Calculated properties

| Crystal | Symmetry | System | Theory | Remark | Bulk modulus [GPa] |
|---|---|---|---|---|---|
| tetragonal CrInFCl₂ | #123 | - | CHGNet 0.3.0 (machine-learned potential) | - | 33 |
| tetragonal Zr₂Ti₂Mn₃Rh intermetallic | #123 | 4/4 SL | PET-OMat-S (machine-learned potential) | doubtful: it relaxed to a cell whose proportions differ from the given one's by over 8% | 148 |
| Mg2Pt2AlGa | P-3m1 | 2 + 2 superlattice | PET-OMat-S (machine-learned potential) | - | 103 |
| tetragonal MgZnC (magnesium zinc carbide) | #129 | 1/1 SL | DFT (LDA) | doubtful: the cell is unstable against strain in DFT | 131 |
| hexagonal ordered FrZn₀.₅Cd₀.₅As | #187 | 2/2 SL | PET-MAD-S 1.6 (machine-learned potential) | - | 30 |
| tetragonal PdPtNi₂Ge₂ (palladium platinum nickel germanide) | #99 | 1/1 SL | PET-OMat-S (machine-learned potential) | - | 172 |
| Ni6SiGe | R-3m | 2 + 2 superlattice | MACE-MPA-0 (machine-learned potential) | - | 196 |
| Ir3PtCoNi | Pc | 2 + 2 superlattice | PET-OMat-S (machine-learned potential) | - | 264 |